First-principles data

According to harmonic transition-state theory on RPBE//rev-vdW-DF2, the bond-breaking step Ir(CH2CHCH2)3* → Ir(CH2CHCH2)2(CH2CHCH)* + H* on oxygen-precovered iridium (111), 5.0 O nm⁻² (simulation cell of 1.61 nm² in the surface plane) (remark: the barrier may be far too high, as the top wasn't joined to the reactant; the barrier may be too low, as DFT didn't follow the whole path; no saddle, as the path falls straight to the products; may be too fast, as any rise to the separated fragments isn't counted; the reactant is unbound in this method, so this means little) has a log10 of the forward rate coefficient in s⁻¹ at 200 °C of 1.5, a log10 of the forward rate coefficient in s⁻¹ at 300 °C of 3.4 and a log10 of the forward rate coefficient in s⁻¹ at 400 °C of 4.8.
According to HSE06, S on the O site in rutile stannic oxide (charge +1, spin 1/2, about C2v symmetry, nucleus: S with 3 Sn at 2.36 to 2.40 Å, part of the defect and with the most spin) (remark: this charge is never the stable one; the isotropic part lacks core polarization) has an isotropic hyperfine parameter a for ³³S of 31.4 MHz and an anisotropic ³³S hyperfine parameter b (A∥ = a + 2b) of 78.9 MHz.
At the PBEsol ΔSCF on HSE06 geometries level, a C atom (bonded to 3 Si at 1.78 to 1.79 Å; 2.1 Å from the defect's centre; 3.5 Å into the 4H-SiC from the interface) at a Si vacancy (charge -3; spin moment 1 μB; 5.3 Å into the 4H-SiC from the interface) in a stack of SiO2/4H-SiC(11-20) interface (remark: atoms' shifts narrowly missed their lab check; one small model of the interface) shows a C 1s initial-state shift with respect to the average binding energy in the interior of the 4H-SiC without the defect of -2.49 eV and a final-state shift ΔE_final(C 1s) vs. the mean line inside defect-free 4H-SiC of -0.25 eV.
According to ωB97X-D3(BJ), gaseous Co(NH2)(iPr-amd) (name: amido(N,N'-diisopropylacetamidinato)cobalt) has a zero-point energy EZP of 7.353 eV.
According to RPBE//rev-vdW-DF2, the dissociation of adsorbed H2 into 2 H adatoms on Rh(211) at a Cp coverage of 2.2 nm⁻² (simulation cell of 1.78 nm² in the surface plane) (remark: not checked against measurements; the layer rearranges into a higher form than its reference, and a lower one may exist; it may split as it lands) has a reaction energy for separately adsorbed reactants and products of -0.62 eV.
According to HSE06 on r2SCAN geometries, an O atom (bonded to 3 In and 1 Ga; 3.07 Å from the defect) at an O vacancy holding one H (charge +1; as H on metal; the missing O was bonded to 3 In; nearest metals In at 1.9 Å, In at 2.1 Å, In at 2.3 Å, In at 3.1 Å and Ga at 3.3 Å) in non-crystalline In–Ga–Zn oxide with [In]:[Ga]:[Zn] = 2:1:1 (remark: such values missed their lab check; a learned potential made the glass) has a ¹⁷O quadrupole coupling constant (C_Q) of 1.64 MHz.
According to PBEsol ΔSCF on r2SCAN+rVV10 geometries, an O atom (in C5H8O2; bonded to C, and to Si of the surface; accepting an H bond from O) of reacted acetylacetone (enol) (turned into C6H11O2 (with CH3 from the slab, on Si)) on amorphous SiO2 with surface densities of 2.1 OSi(CH3)3 and 2.1 OH per nm² (0.69 nm⁻² coverage) (remark: not checked against measurements; one small patch, and a learned potential made the glass; the surface is metastable, as it has a lower form; other products may be lower) has a ΔBE(O 1s) relative to gas-phase acacH (O bonded to C) of -0.62 eV.
At the r2SCAN+rVV10 level, a C atom (in C2H6, which has no bond to the surface; bonded to 3 H and C; one of 2 alike) of reacted InMe3 (split into CH3ClIn (with Cl from the slab, on Si) and C2H6 (with no bond to the surface)) on (100)-oriented Si0.5Ge0.5 in the 2×1 dimer reconstruction with one chemisorbed Cl at every dimer atom (0.82 nm⁻² coverage) (remark: one random arrangement of the alloy; other products may be lower) shows a d(C–H) of 1.09 Å, a C–C bond length of 1.52 Å and a perpendicular height above the outermost heavy atom of the adsorbate-free substrate of 3.8 Å.